First-principles data

The reaction [C2H3O2]* + Ru(acac)3 → acac* + [C2H3O2]Ru(acac)2 (Ru(acac)3 = tris(acetylacetonato)ruthenium) at a full inhibitor layer of acetic acid (bound by AcOH + OH* → C2H3O2* + H2O; 3.4 per nm²), less one molecule per cell, on a-SiO2 with an OH site density of 4.1 sites/nm² (slab cell with a surface area of 1.45 nm²) was studied in r2SCAN+rVV10 (remark: one patch of a glass that a learned potential made; the slab has a lower form), where its shortest reacting Ru–O bond distance in the transition-state structure, of 3 equals 2.08 Å, its longest of the 3 reacting Ru–O distances at the transition state equals 3.06 Å, its min of the two reacting O-Si distances at the TS equals 1.68 Å and its transition-state O-Si distance of the reacting pairs, longer of the two equals 2.28 Å.